First-principles data

| formula | space group | functional | result |
|---|---|---|---|
| LaNaTe₂ | P-42₁m, No. 113 | r2SCAN | formation enthalpy -1.57 eV per atom |
| Hg₂Rb | Imma, No. 74 | r2SCAN, from the optical spectrum | free-carrier plasma energy 3.66 eV |